Calculated properties

- tetragonal Cu2ZnGeSe4 (001) on top of kesterite-type Cu2ZnSnS4 (001), lattice match 2: r2SCAN+rVV10 with HSE06 band edges valence band offset of Cu2ZnGeSe4 with respect to Cu2ZnSnS4 -0.162 eV, conduction band offset of Cu2ZnGeSe4 with respect to Cu2ZnSnS4 -0.696 eV
- junction between SrSnO3 and Sr0.5Ca0.5ZrO3, strained to Sr0.5Ca0.5ZrO3 (001): a dielectric-dependent hybrid with spin–orbit coupling (remark: this method failed a lab check: barrier for electrons) conduction band offset of Sr0.5Ca0.5ZrO3 with respect to SrSnO3 1.88 eV
- interface between YSi and AlAs (110): r2SCAN with HSE06 band edges (remark: this method failed a lab check: a barrier's change between two contacts on one III–V crystal; this method failed a lab check: a barrier's change between two nitrides or other such compounds on Si or Ge) Ec − EF at the interface 0.587 eV, EF − Ev at the interface 1.41 eV
- AlOCl on Mo0.75W0.25Se2: r2SCAN+rVV10 adhesion energy 12.8 meV/Å^2, d_int 3.48 Å, interface dipole (ID) -0.105 eV
- film of α-CaF2 (110) on orthorhombic AlGaN2 (100) [wurtzite (11-20)]: r2SCAN+rVV10 W_sep 1.52 J/m^2, shortest film–substrate distance 1.76 Å, dipole-induced potential shift at the interface -2.22 eV
- single-layer MoSe2/ZrN (100) interface: r2SCAN+rVV10 ideal work of separation (unrelaxed) 1.04 J/m^2, interlayer spacing at the contact 2.99 Å, contact work function 2.21 eV, shift of the vacuum level caused by the 2D overlayer 1.90 eV
- t-HfO2 (100) on top of t-ZrO2 (100), lattice match 3: r2SCAN+rVV10 with HSE06 band edges valence band offset of HfO2 with respect to ZrO2 0.172 eV, conduction band offset of HfO2 with respect to ZrO2 0.784 eV
- Sc5Zr3N8 in R-3m: r2SCAN density 5.45 g/cm^3, decomposition energy ΔEd (compound minus competing phases) 3 meV/atom, cohesive energy Ec 6.85 eV atom⁻¹, DOS at EF 0.21 per eV per atom
- rhombohedral Sb2Te3 (0001) on top of orthorhombic CdP2 (100): r2SCAN+rVV10 with HSE06 band edges valence band offset of Sb2Te3 with respect to CdP2 0.206 eV, conduction band offset of Sb2Te3 with respect to CdP2 -1.70 eV
- film of tetragonal Sr2TiO4 (001) on cubic SrTiO3 (100): r2SCAN+rVV10 W_sep 3.00 J/m^2, shortest film–substrate distance 1.94 Å, dipole-induced potential shift at the interface -2.79 eV
- film of cubic InP (110) on cubic ZnGa2O4 (110): r2SCAN+rVV10 W_sep 1.22 J/m^2, shortest film–substrate distance 2.20 Å, dipole-induced potential shift at the interface -0.567 eV
- single-layer SnSe2/Au (110) interface: r2SCAN+rVV10 ideal work of separation (unrelaxed) 0.989 J/m^2, interlayer spacing at the contact 2.28 Å, contact work function 5.05 eV, shift of the vacuum level caused by the 2D overlayer 0.0108 eV
- Co2CuGe2 in Pmma: r2SCAN mean atomic volume 12.6 A^3/atom
- film of cubic LaPd3 (110) on trigonal CaMg2Sb2 (0001): r2SCAN+rVV10 (remark: this method failed a lab check: work of separation) W_sep 2.27 J/m^2
- Al3Co on amorphous HfSiO4: r2SCAN with HSE06 band edges (remark: a learned potential made the glass; doubtful) EF − Ev at the interface 4.75 eV
- film of tetragonal FePd (101) on tetragonal FePt (101): r2SCAN+rVV10 W_sep 4.16 J/m^2, shortest film–substrate distance 2.62 Å, interfacial contact potential -0.111 eV
- film of hexagonal Ti (0001) on trigonal CaSb2O6 (10-12), lattice match 3: r2SCAN+rVV10 shortest film–substrate distance 1.80 Å, dipole-induced potential shift at the interface -0.0188 eV
- film of trigonal SrMg2Sb2 (0001) on cubic GaAs (100), lattice match 4: r2SCAN+rVV10 W_sep 0.962 J/m^2, shortest film–substrate distance 2.56 Å, dipole-induced potential shift at the interface -1.05 eV
- film of hexagonal Ru (0001) on hexagonal close-packed Os (0001): r2SCAN+rVV10 W_sep 6.77 J/m^2, shortest film–substrate distance 2.65 Å, interfacial contact potential -0.375 eV
- film of cubic CdTe (100) on cubic NaF (100): r2SCAN+rVV10 W_sep 0.315 J/m^2, shortest film–substrate distance 2.38 Å, dipole-induced potential shift at the interface 1.50 eV
- tetragonal ZnP2 (001) on top of monoclinic TaON (100): r2SCAN+rVV10 with HSE06 band edges valence band offset of ZnP2 with respect to TaON 1.82 eV, conduction band offset of ZnP2 with respect to TaON 0.871 eV
- Ni(111) on Li3PO4(110) (lithiophosphate structure): r2SCAN+rVV10 with HSE06 band edges Ec − EF at the interface 4.94 eV
- film of rhombohedral Sb2Te3 (0001) on anosovite-type Ta3N5 (001): r2SCAN+rVV10 W_sep 0.599 J/m^2, shortest film–substrate distance 2.95 Å, dipole-induced potential shift at the interface -0.309 eV
- orthorhombic YBO3 (100) on top of cubic SrS (100): r2SCAN+rVV10 with HSE06 band edges valence band offset of YBO3 with respect to SrS -1.82 eV, conduction band offset of YBO3 with respect to SrS 1.88 eV
- orthorhombic BaAu2P4 (001) on top of NaCl-type TmN (100): r2SCAN+rVV10 with HSE06 band edges (remark: 4f levels left out) conduction band offset of BaAu2P4 with respect to TmN 0.182 eV
- film of fcc Ni (100) on polar orthorhombic ZrO2 (100): r2SCAN+rVV10 with HSE06 band edges (remark: this method failed a lab check: a barrier's change between two metals on one substrate) Ec − EF at the interface 1.36 eV, EF − Ev at the interface 4.14 eV; vs experimental value: Ni on ZrO2: Schottky barrier for electrons = 3.2 eV (ALD film on (100) Si, internal photoemission); Ni on ZrO2 (cubic): Schottky barrier for holes = 3.76 eV (single crystal, (001) face, yttria-stabilised, about 0.5 monolayer Al at interface, XPS)
- film of tetragonal Ba4Sb2O (001) on HfO2 (010) [Pbca]: r2SCAN+rVV10 W_sep 1.02 J/m^2, shortest film–substrate distance 2.52 Å, dipole-induced potential shift at the interface -0.796 eV
- film of tetragonal BaTiO3 (100) on hexagonal ZnS (10-10) [4H polytype]: r2SCAN+rVV10 W_sep 0.889 J/m^2, shortest film–substrate distance 1.89 Å, dipole-induced potential shift at the interface -2.62 eV
- film of cubic YB12 (100) on orthorhombic La2TiO5 (100), lattice match 3: r2SCAN+rVV10 with HSE06 band edges (remark: this method failed a lab check: a barrier's change between two metals on one substrate) Ec − EF at the interface 1.19 eV, EF − Ev at the interface 3.90 eV
- Pbcn Rh2O3(010) on P3121 Te(10-10): r2SCAN+rVV10 W_sep 1.42 J/m^2, shortest film–substrate distance 2.49 Å, dipole-induced potential shift at the interface 1.26 eV
- In2Se3-tet/phosphorene heterobilayer: r2SCAN+rVV10 adhesion energy 15.1 meV/Å^2, d_int 3.49 Å, interface dipole (ID) -0.0525 eV
- Fm-3m CaF2(110) on P21/c Ba2TiO4(10-1): r2SCAN+rVV10 with HSE06 band edges valence band offset of CaF2 with respect to Ba2TiO4 -2.91 eV, conduction band offset of CaF2 with respect to Ba2TiO4 0.816 eV